Calculated properties

| Formula | System | Method | Remark | Migration barrier of the Ru interstitial or interstitialcy (along [-101]) [eV] | Migration barrier of the Ru interstitial or interstitialcy (along [1-21]) [eV] |
|---|---|---|---|---|---|
| Ru diffusion along the coincidence interface of Cu(111) with Ti(0001) | domain matching at 4:3 surface unit cells, 30° twist, Ti carrying strains of -0.6% and -0.6% | RPBE | the same calculation in r2SCAN missed its lab check; an idealized interface; metastable, as the host can rebuild around the defect; the defect probably lies lower away from the interface | 0.36 | 0.36 |